formula & symmetry & case & theory & remark & result & expt. \\
\hline
VSbP & Pmma & - & r2SCAN+rVV10 & the magnetic order is undecided & maximum local magnetic moment 1.27 μ_B; magnetic polarization J 0.11 T; magnitude of the spin polarization at the Fermi level 21 % & - \\
TiRhBi3 & Cmmm & - & r2SCAN+rVV10 & - & bulk modulus 50 GPa & - \\
CeY2Fe9 & R-3m & - & DFT (r2SCAN) & - & cell volume per atom 15.8 Å^3/atom & - \\
GeMoO4 & P2_1 & - & DFT (r2SCAN) & - & D_calc 6.33 g/cc; energy relative to competing phases 19 meV per atom; crystal binding energy relative to isolated atoms 5.42 eV per atom; total DOS at the Fermi energy 0.08 per eV per atom & - \\
Sr3AsN & Pnma & - & DFT (r2SCAN) & - & cell volume per atom 26.4 Å^3/atom & - \\
Y3ScSi3 & Pnma & - & DFT (r2SCAN) & - & cell volume per atom 22.4 Å^3/atom & - \\
MnGaSi & P4/mmm & - & DFT (r2SCAN) & - & D_calc 6.21 g/cc; energy relative to competing phases 80 meV per atom; crystal binding energy relative to isolated atoms 3.73 eV per atom; total DOS at the Fermi energy 0.23 per eV per atom & - \\
InMoN2 & P-3m1 & - & DFT (r2SCAN) & - & formation energy from the elements -0.31 eV per atom & - \\
Cs2ErInBr6 & P2_1/c & - & r2SCAN+rVV10 & - & D_calc 4.42 g/cc; energy relative to competing phases 25 meV per atom & - \\
FeVO3 & C2 & - & r2SCAN+U & the magnetic order is undecided & net magnetization 0.00 μB/atom & FeVO3 (phase not stated): saturation moment per atom = 0.03 μB (4.2 K, at 11 kG, weak net moment, vibrating coil magnetometer) \\
Mn2Co3Ga & R-3m & - & DFT (r2SCAN) & - & formation energy from the elements -0.17 eV per atom & - \\
MnFe2F8 & Cmmm & - & r2SCAN+U & - & bulk modulus 80 GPa & - \\
CaAgF4 & I4/mcm & - & hybrid DFT (HSE06) & - & maximum local magnetic moment 0.63 μ_B; magnetic polarization J 0.00 T; ferromagnetic stabilization energy relative to the lowest competing magnetic order -2 meV per magnetic atom & - \\
La3Al7 & Cmcm & - & DFT (r2SCAN) & - & modulus of rigidity 46 GPa; Young's modulus E 111 GPa & - \\
AgRuO(PO4) & P2_12_12_1 & - & r2SCAN+rVV10 & - & D_calc 5.74 g/cc; energy relative to competing phases -2 meV per atom; crystal binding energy relative to isolated atoms 5.01 eV per atom & - \\
K3Ag3As2 & R-3m & - & r2SCAN+rVV10 & - & formation energy from the elements -0.43 eV per atom & - \\
Mn4Zn3Ga & Im-3m & - & DFT (r2SCAN) & - & maximum local magnetic moment 3.77 μ_B; magnetic polarization J 1.51 T; magnitude of the spin polarization at the Fermi level 49 %; ferromagnetic stabilization energy relative to the lowest competing magnetic order 14 meV per magnetic atom & - \\
NbTc2 & I4/mmm & (103) surface & DFT (r2SCAN) & - & E_vac − EF 4.57 eV & - \\
V3O4 & P2/c & (10-1) slab & DFT (r2SCAN) & - & surface energy per unit area 1.20 J/m² & - \\
stannite-type copper cobalt germanium sulfide & - & - & DFT (r2SCAN) & - & maximum local magnetic moment 2.26 μ_B; magnetic polarization J 0.00 T; ferromagnetic stabilization energy relative to the lowest competing magnetic order -28 meV per magnetic atom & - \\
YFeSiH & P4/nmm & - & DFT (r2SCAN) & - & modulus of rigidity 65 GPa; Young's modulus E 160 GPa & - \\
Ni8Sn & I4/mmm & - & DFT (PBEsol) & - & computed E_gap 0.00 eV & - \\
Nb2N3 & P2_1/c & no spin & DFT (r2SCAN) & - & cell volume per atom 10.0 Å^3/atom & - \\
Mn4O5(OH)3 & Cm & - & r2SCANh & - & maximum local magnetic moment 3.28 μ_B; magnetic polarization J 0.09 T; ferromagnetic stabilization energy relative to the lowest competing magnetic order -35 meV per magnetic atom & - \\
Al9P & Pm & - & DFT (r2SCAN) & - & formation energy from the elements -0.01 eV per atom & - \\
Rb2Sn2O3 & R-3m & - & DFT (r2SCAN) & - & bulk modulus 30 GPa & - \\
Ba2MoN3 & Cmce & - & DFT (r2SCAN) & - & cell volume per atom 19.7 Å^3/atom & - \\
TiSeF8 & P41 & - & r2SCAN+rVV10 & - & computed E_gap 5.05 eV & - \\
Sr2ThSe4 & P2_1/c & - & DFT (r2SCAN) & - & computed E_gap 2.29 eV & - \\
Au2IrO3 & C2/m & - & DFT (r2SCAN) & - & cell volume per atom 14.1 Å^3/atom & - \\
LiLa4MoTc2O12 & P-1 & - & hybrid DFT (HSE06) & - & computed E_gap 1.92 eV & - \\
BeGa2Te2 & I4_1/amd & - & r2SCAN+rVV10 & - & formation energy from the elements -0.29 eV per atom & - \\